First-principles data

As2Te2Se (R-3m), holes / r2SCAN with spin–orbit coupling (remark: The undoped crystal's own electrons and holes change the coefficient by 10 μV/K or more up to 10¹⁸ per cm³ at 600 K and up to 10¹⁹ at 900 K, and the second set's often at heavier doping and lower temperature too. Those values, of which some even have their sign reversed, hang on the gap, and on giving electrons and holes the same relaxation time. r2SCAN usually makes a gap too narrow. HSE06 gives these bands a gap of 0.61 eV) / highest power factor over relaxation time (900 K): 110 ×10¹⁰ W/(m K² s)